Compound  Symmetry  Functional  Result
TaS3 (tantalum trisulfide)  P21/m, monoclinic  r2SCAN+rVV10  current spin polarisation (positive for majority spin) 0.0 %; rms Fermi velocity 9.32 10⁵ m/s; lowest Drude plasma frequency in any crystal direction 1.31 eV; resistivity–MFP product 19.4 10⁻¹⁶ Ω m²; resistivity–mean free path product along the most favorable axis 9.2 10⁻¹⁶ Ω m²; worst-axis ρλ product 127.1 10⁻¹⁶ Ω m²
AlRe2  I4/mmm, tetragonal  DFT-r2SCAN  current spin polarisation (positive for majority spin) 0.0 %; lowest Drude plasma frequency in any crystal direction 4.37 eV; largest principal plasma frequency 5.09 eV; resistivity–MFP product 12.0 10⁻¹⁶ Ω m²; bulk resistivity × electron MFP along the best axis 11.3 10⁻¹⁶ Ω m²; worst-axis ρλ product 13.8 10⁻¹⁶ Ω m²
HoCCl  C2/m  r2SCAN+rVV10  current spin polarisation (positive for majority spin) 0.0 %; rms Fermi velocity 7.43 10⁵ m/s; lowest Drude plasma frequency in any crystal direction 0.41 eV; resistivity–MFP product 23.6 10⁻¹⁶ Ω m²; resistivity–mean free path product along the most favorable axis 12.6 10⁻¹⁶ Ω m²; largest principal plasma frequency 5.70 eV
KLuZn2Ge2  P-3m1  DFT-r2SCAN  current spin polarisation (positive for majority spin) 0.0 %; lowest Drude plasma frequency in any crystal direction 0.55 eV; largest principal plasma frequency 2.65 eV; resistivity–MFP product 59.6 10⁻¹⁶ Ω m²; resistivity–mean free path product along the most favorable axis 42.2 10⁻¹⁶ Ω m²; worst-axis ρλ product 339.5 10⁻¹⁶ Ω m²
Nb5Te4  I4/m, tetragonal  DFT-r2SCAN  current spin polarisation (positive for majority spin) 0.0 %; lowest Drude plasma frequency in any crystal direction 2.53 eV; largest principal plasma frequency 3.21 eV; resistivity–MFP product 24.0 10⁻¹⁶ Ω m²; resistivity–mean free path product along the most favorable axis 16.4 10⁻¹⁶ Ω m²; worst-axis ρλ product 31.2 10⁻¹⁶ Ω m²
VRhGe  Pnma  DFT-r2SCAN  current spin polarisation (positive for majority spin) 0.0 %; lowest Drude plasma frequency in any crystal direction 1.41 eV; largest principal plasma frequency 2.50 eV; resistivity–MFP product 21.2 10⁻¹⁶ Ω m²; resistivity–mean free path product along the most favorable axis 15.3 10⁻¹⁶ Ω m²; worst-axis ρλ product 42.9 10⁻¹⁶ Ω m²
RaBa3N  Cmcm  DFT-r2SCAN  current spin polarisation (positive for majority spin) 0.0 %; lowest Drude plasma frequency in any crystal direction 1.59 eV; largest principal plasma frequency 1.85 eV; resistivity–MFP product 41.3 10⁻¹⁶ Ω m²; resistivity–mean free path product along the most favorable axis 35.8 10⁻¹⁶ Ω m²; worst-axis ρλ product 53.2 10⁻¹⁶ Ω m²
Zn4Y3BaSe2  R-3m, rhombohedral  DFT-r2SCAN  current spin polarisation (positive for majority spin) 0.0 %; lowest Drude plasma frequency in any crystal direction 1.62 eV; largest principal plasma frequency 3.15 eV; resistivity–MFP product 29.9 10⁻¹⁶ Ω m²; resistivity–mean free path product along the most favorable axis 23.1 10⁻¹⁶ Ω m²; worst-axis ρλ product 73.1 10⁻¹⁶ Ω m²
Ir2Pt3Al2P  P-42m  DFT-PBE  current spin polarisation (positive for majority spin) 0.0 %
Sr2YCu3O7  Pmmm  DFT-r2SCAN  current spin polarisation (positive for majority spin) 0.0 %; lowest Drude plasma frequency in any crystal direction 0.67 eV; largest principal plasma frequency 3.49 eV; resistivity–MFP product 34.7 10⁻¹⁶ Ω m²; resistivity–mean free path product along the most favorable axis 17.5 10⁻¹⁶ Ω m²; worst-axis ρλ product 297.9 10⁻¹⁶ Ω m²
Ni2Po2Br  R-3m, rhombohedral  DFT-r2SCAN  current spin polarisation (positive for majority spin) 0.0 %
LaThPd2P2  P-3m1  DFT-r2SCAN  current spin polarisation (positive for majority spin) 0.0 %; lowest Drude plasma frequency in any crystal direction 1.58 eV; largest principal plasma frequency 2.72 eV; resistivity–MFP product 26.8 10⁻¹⁶ Ω m²; resistivity–mean free path product along the most favorable axis 21.9 10⁻¹⁶ Ω m²; worst-axis ρλ product 47.9 10⁻¹⁶ Ω m²
LiNaTe2  Pmma, orthorhombic  r2SCAN+rVV10  current spin polarisation (positive for majority spin) 0.0 %; rms Fermi velocity 8.93 10⁵ m/s; lowest Drude plasma frequency in any crystal direction 1.46 eV; resistivity–MFP product 20.8 10⁻¹⁶ Ω m²; resistivity–mean free path product along the most favorable axis 8.4 10⁻¹⁶ Ω m²; worst-axis ρλ product 92.6 10⁻¹⁶ Ω m²
alpha-divanadium carbide  -  DFT-r2SCAN  current spin polarisation (positive for majority spin) 0.0 %; lowest Drude plasma frequency in any crystal direction 2.06 eV; largest principal plasma frequency 2.75 eV; resistivity–MFP product 19.8 10⁻¹⁶ Ω m²; resistivity–mean free path product along the most favorable axis 17.1 10⁻¹⁶ Ω m²; worst-axis ρλ product 27.3 10⁻¹⁶ Ω m²
Sr3GaGeN2  P21/m  r2SCAN+rVV10  current spin polarisation (positive for majority spin) 0.0 %; rms Fermi velocity 6.05 10⁵ m/s; lowest Drude plasma frequency in any crystal direction 0.42 eV; resistivity–MFP product 30.3 10⁻¹⁶ Ω m²; resistivity–mean free path product along the most favorable axis 10.4 10⁻¹⁶ Ω m²; maximum Drude plasma frequency 5.48 eV
Rh5Zr3  Cmcm, orthorhombic  DFT-r2SCAN  current spin polarisation (positive for majority spin) 0.0 %; lowest Drude plasma frequency in any crystal direction 2.53 eV; largest principal plasma frequency 2.92 eV; resistivity–MFP product 25.9 10⁻¹⁶ Ω m²; resistivity–mean free path product along the most favorable axis 22.0 10⁻¹⁶ Ω m²; worst-axis ρλ product 29.9 10⁻¹⁶ Ω m²